Simulation summary

| formula | theory | remark | result |
|---|---|---|---|
| a single Pt adatom at an A step (with a square microfacet) of Zn(0001) | r2SCAN+rVV10 | this method missed its lab check on barriers; the adatom is metastable, as it's lower once it enters or rearranges the surface; probably depends on the cell's size | diffusion barrier for hopping along the lower step edge 0.140 eV |
| adsorbed Sn monomer at a type-B step (triangular microfacet) on Hf(0001) | RPBE | the same calculation in r2SCAN+rVV10 missed its lab check on barriers; the program warned about an electronic state | diffusion barrier for hopping along the lower step edge 0.262 eV; activation energy for hopping down over the step edge, starting at the upper edge 0.876 eV; step-descent barrier by exchange, from the upper step edge 0.190 eV |
| Al/Al(111), single adatom at an A-type step with alternating Al and Ti edge atoms | RPBE | the same calculation in r2SCAN+rVV10 missed its lab check on barriers; the slab's magnetism may be an artefact; the added element's arrangement is assumed | diffusion barrier for hopping along the lower step edge 0.609 eV; ES barrier for descent by hopping, E_saddle(step) − E_saddle(terrace) 0.136 eV |
| adsorbed Ti monomer at a type-B step (triangular microfacet) on Mg(0001) | RPBE | the same calculation in r2SCAN+rVV10 missed its lab check on barriers; the adatom is metastable, as it's lower once it enters or rearranges the surface | diffusion barrier for hopping along the lower step edge 0.153 eV |
| single Hf adatom at a densely packed step edge of Au(100) | r2SCAN+rVV10 | this method missed its lab check on barriers; the adatom is metastable, as it's lower once it enters or rearranges the surface | diffusion barrier for hopping along the lower step edge 0.306 eV |
| adsorbed Sb monomer at a type-B step (triangular microfacet) on Pt(111) | RPBE | the same calculation in r2SCAN+rVV10 missed its lab check on barriers; the program warned about an electronic state | diffusion barrier for hopping along the lower step edge 0.483 eV; activation energy for hopping down over the step edge, starting at the upper edge 0.589 eV; ES barrier for descent by hopping, E_saddle(step) − E_saddle(terrace) 0.347 eV; step-descent barrier by exchange, from the upper step edge 0.607 eV; saddle-point energy for step descent by exchange relative to the terrace-diffusion saddle point 0.365 eV |